Computed values

At the r2SCAN+rVV10 level, the reaction Ga-O + NH3 → Ga-NH2 + H-O of one molecule with one Ga-O bond in amorphous InGaZnO4 (at one 1.91 Å bond picked for a low transition state, with the attacked Ga bonded to 5 O, and the leaving O to 2 Ga and 1 In at angles of 104° and 105° to the bond, before the molecule comes) (remark: a learned potential made the glass) shows an atoms-in-molecules (AIM) charge on the Ga undergoing attack of 1.94 e and a leaving O Bader charge of -1.28 e.